Simulation summary

| Formula | Symmetry | Functional | Frequency of the strongest infrared line [cm⁻¹] | Strength of the strongest infrared line [km/mol per formula unit] | Strength per volume of all the infrared lines [km/mol per Å³] | Share of the strongest infrared line in the strength of all [%] | Highest vibration at Γ, without the longitudinal shift [cm⁻¹] |
|---|---|---|---|---|---|---|---|
| PbV₄O₁₂ | Pbcn | r²SCAN | 783 | 5752 | 86.10 | 25 | 1017 |